Computed values

[RPBE//r2SCAN+rVV10] clean Ge(001)-2x1, reaction SiH3Cl(g) → SiH2Cl* + H* (dissociative adsorption) at neighbouring atoms of two dimers in one row (bare Ge and bare Ge), 2.56 nm² slab cell (remark: not checked against measurements): pre-reaction adsorption energy, negative when bound = 0.26 eV, overall reaction energy, from the separated reactants to the product = -0.59 eV
[r2SCAN+rVV10] otherwise H-terminated Si(001)-(2×1) with rebonded SB steps, reaction GeH4(g) → GeH3* + H* (dissociative adsorption; GeH3 goes to the Ge atom and H to the Si atom) at two neighbouring rebonded atoms at a step's foot (bare Si and bare Ge), 4.73 nm² slab cell (remark: not checked against measurements): pre-reaction adsorption energy, negative when bound = -0.36 eV, overall reaction energy, from the separated reactants to the product = -2.40 eV
[rev-vdW-DF2//r2SCAN+rVV10] hydroxylated α-cristobalite SiO2(101) with 4.9 single silanols per nm², reaction O-H* + CoCp2 → O-Co(C5H5)* + CpH (first ligand exchange), 1.63 nm² slab cell (remark: not checked against measurements): pre-reaction adsorption energy, negative when bound = -0.63 eV, reaction energy ΔE, separated reactants → adsorbed products (before desorption) = -0.18 eV
[HSE06-D3(BJ)//r2SCAN+rVV10] β-Si3N4(0001) with mixed NH2 (6.0 per nm²) and NH (6.0 per nm²) termination, reaction N-Zr(NMe2)3* + NH3 → N-Zr(NH2)(NMe2)2* + HNMe2 (co-reactant's ligand exchange; following N-H* + Zr(NMe2)4 → N-Zr(NMe2)3* + HNMe2; the grafted Zr is bonded to one NH and one NH2 of the surface), 1.50 nm² slab cell (remark: not checked against measurements): pre-reaction adsorption energy, negative when bound = -0.70 eV, reaction energy after desorption of the gaseous product, relative to the separated reactants = 0.12 eV, energy of the separated products relative to the separated reactants, at the best site found = -0.03 eV, reaction energy ΔE, separated reactants → adsorbed products (before desorption) = -0.44 eV, desorption energy E_des (gaseous product) = 0.56 eV
[r2SCAN+rVV10] otherwise H-covered 4H-SiC(11-20), reaction H(g) + CH3* → CH2* + H2(g) (abstraction by a radical) at a surface Si atom, a neighbouring C bears H, 1.07 nm² cell (remark: not checked against measurements): pre-reaction adsorption energy, negative when bound = -0.03 eV, reaction energy after desorption of the gaseous product, relative to the separated reactants = -0.28 eV
[RPBE//r2SCAN+rVV10] Si(100)-(2×1), with one H on each dimer atom, reaction Si-H* + Sn(NMe2)4 → Si-Sn(NMe2)3* + HNMe2 (ligand exchange on a hydrogen-ended surface), 1.18 nm² cell (remark: not checked against measurements): pre-reaction adsorption energy, negative when bound = 0.67 eV, reaction energy after desorption of the gaseous product, relative to the separated reactants = -0.01 eV, energy of the separated products relative to the separated reactants, at the best site found = -0.28 eV, reaction energy ΔE, separated reactants → adsorbed products (before desorption) = 0.35 eV, desorption energy E_des (gaseous product) = -0.37 eV
[HSE06-D3(BJ)//r2SCAN+rVV10] hydroxyl-terminated α-Al2O3(0001), 15.3 bridging OH per nm², reaction O-H* + InMe3 → O-InMe2* + CH4 (first ligand exchange), 1.37 nm² slab cell (remark: not checked against measurements): pre-reaction adsorption energy, negative when bound = -1.35 eV, reaction energy after desorption of the gaseous product, relative to the separated reactants = -1.58 eV, energy of the separated products relative to the separated reactants, at the best site found = -1.67 eV, reaction energy ΔE, separated reactants → adsorbed products (before desorption) = -1.77 eV, desorption energy E_des (gaseous product) = 0.19 eV
[r2SCAN+rVV10] hydroxylated monoclinic HfO2(-111), with 2.3 terminal OH and 2.3 bridging OH per nm², reaction O-H* + AlCl3 → O-AlCl2* + HCl (first ligand exchange), 1.31 nm² cell (remark: not checked against measurements; other bonds change too): reactant E_ad (negative for exothermic adsorption) = -3.48 eV, ΔE from infinitely separated reactants to infinitely separated products = -2.08 eV
[r2SCAN+rVV10] clean Si(001)-2×1 with a single P atom at the nearest non-bonded equivalent surface site, reaction SiH2Cl2(g) → SiHCl2* + H* (dissociative adsorption) at the two atoms of one dimer (bare Si and bare Si), 2.36 nm² slab cell (remark: not checked against measurements): pre-reaction adsorption energy, negative when bound = -0.46 eV, overall reaction energy, from the separated reactants to the product = -2.42 eV
[r2SCAN+rVV10] Si(001)-2×1 with H background coverage around the reaction site and one As surface atom at the nearest like site not bonded to that site, reaction Si2H6(g) → SiH3* + SiH3* (dissociative adsorption) at the two atoms of one dimer (bare Si and bare Si), no H bonded to As, surface unit cell of 2.36 nm² (remark: not checked against measurements): pre-reaction adsorption energy, negative when bound = -0.47 eV, overall reaction energy, from the separated reactants to the product = -2.70 eV
[HSE06-D3(BJ)//r2SCAN+rVV10] hexagonal La2O3(0001) hydroxylated to 10.0 OH/nm², reaction O-H* + HfCl4 → O-HfCl3* + HCl (first ligand exchange), 1.20 nm² slab cell (remark: not checked against measurements; other bonds change too): pre-reaction adsorption energy, negative when bound = -4.27 eV, reaction energy after desorption of the gaseous product, relative to the separated reactants = -2.46 eV, reaction energy ΔE, separated reactants → adsorbed products (before desorption) = -3.25 eV, desorption energy E_des (gaseous product) = 0.79 eV
[ωB97M-V//r2SCAN+rVV10] NiCl2 (10-14) surface, ligand transfer Cl* + CF3COOH → CF3COO* + HCl, which hands CF3COO to a top Ni atom (originally bonded to 5 Cl), lateral cell area of 1.44 nm² (remark: not checked against measurements): binding energy of the reactant on the surface before reaction (negative if bound) = -0.93 eV, ΔE_r from isolated reactants to desorbed products = 0.50 eV, reaction energy before product desorption, relative to the separated reactants = -0.05 eV, desorption energy of the product molecule = 0.56 eV, reaction energy from the separated reactants to the separated products, in the surface's lowest form found = 0.26 eV
[rev-vdW-DF2//r2SCAN+rVV10] H-passivated GaN(0001), reaction SiH4(g) + H* → SiH3* + H2(g) (exchange with a surface group; the molecule's Si atom gives one of its own H atoms to the leaving group, and takes the surface's) at a surface Ga atom, θ_H = 0.75 ML, cell area 1.05 nm² (remark: not checked against measurements): pre-reaction adsorption energy, negative when bound = -0.54 eV, reaction energy after desorption of the gaseous product, relative to the separated reactants = -0.18 eV, reaction energy ΔE, separated reactants → adsorbed products (before desorption) = -0.35 eV, desorption energy E_des (gaseous product) = 0.17 eV
[HSE06-D3(BJ)//r2SCAN+rVV10] (100) face of β-ZrF4, ligand transfer F* + SiCl4 → Cl* + SiFCl3, which hands Cl to a top Zr atom (originally bonded to 6 F), lateral cell area of 1.54 nm² (remark: not checked against measurements): binding energy of the reactant on the surface before reaction (negative if bound) = -0.55 eV, reaction energy before product desorption, relative to the separated reactants = -0.64 eV, reaction energy from the separated reactants to the separated products, in the surface's lowest form found = -0.26 eV
[r2SCAN+rVV10] hydroxylated β-Ga2O3(010), with 5.8 terminal OH and 5.8 bridging OH per nm², reaction O-H* + SnBr4 → O-SnBr3* + HBr (first ligand exchange), 1.37 nm² cell (remark: not checked against measurements): pre-reaction adsorption energy, negative when bound = -1.71 eV, reaction energy after desorption of the gaseous product, relative to the separated reactants = -0.03 eV, energy of the separated products relative to the separated reactants, at the best site found = -0.95 eV, reaction energy ΔE, separated reactants → adsorbed products (before desorption) = -0.49 eV, desorption energy E_des (gaseous product) = 0.46 eV
[HSE06-D3(BJ)//r2SCAN+rVV10] β phase of the clean GaAs(001)-c(4×4) surface, reaction Ga(C2H5)3(g) → Ga(C2H5)2* + C2H5* (dissociative adsorption) at the two atoms of one dimer (bare As and bare As), dimer located midway along its block, lateral cell area 1.28 nm² (remark: not checked against measurements): pre-reaction adsorption energy, negative when bound = -1.02 eV, overall reaction energy, from the separated reactants to the product = -1.85 eV
[rev-vdW-DF2//r2SCAN+rVV10] hydroxylated monoclinic ZrO2(001), with 7.5 bridging OH per nm², reaction O-Hf(NEtMe)3* + H2O → O-Hf(NEtMe)2(OH)* + HNEtMe (co-reactant's ligand exchange; following O-H* + Hf(NEtMe)4 → O-Hf(NEtMe)3* + HNEtMe; the grafted Hf is bonded to two O and one OH of the surface), 1.07 nm² cell (remark: not checked against measurements): pre-reaction adsorption energy, negative when bound = -0.82 eV, reaction energy after desorption of the gaseous product, relative to the separated reactants = -0.70 eV, energy of the separated products relative to the separated reactants, at the best site found = -1.22 eV, reaction energy ΔE, separated reactants → adsorbed products (before desorption) = -1.18 eV, desorption energy E_des (gaseous product) = 0.48 eV
[rev-vdW-DF2//r2SCAN+rVV10] clean Si(001)-2×1, reaction SiH2Cl2(g) → SiHCl2* + H* (dissociative adsorption; SiHCl2 goes to the Si atom and H to the Ga atom) at the two atoms of one dimer (bare Si and bare Ga), 2.36 nm² cell (remark: not checked against measurements): pre-reaction adsorption energy, negative when bound = -0.48 eV, overall reaction energy, from the separated reactants to the product = -1.38 eV
[r2SCAN+rVV10] fluorinated anatase TiO2(001), with 4.7 terminal F per nm², etch step HCl(g) → Cl (on 1 Ti) + H (on 1 O) (HCl splitting its H-Cl bond, starting over Ti and O), lateral cell area of 1.28 nm² (remark: not checked against measurements): binding energy of the reactant on the surface before reaction (negative if bound) = -0.27 eV, reaction energy ΔE_r from the isolated reactants to the product = -0.68 eV
[RPBE//r2SCAN+rVV10] HfF4 (100) surface, ligand transfer F* + BCl3 → Cl* + BFCl2, which hands Cl to a top Hf atom (originally bonded to 6 F), lateral cell area of 1.52 nm² (remark: not checked against measurements): binding energy of the reactant on the surface before reaction (negative if bound) = 0.53 eV, ΔE_r from isolated reactants to desorbed products = -0.18 eV, reaction energy before product desorption, relative to the separated reactants = 0.61 eV, desorption energy of the product molecule = -0.79 eV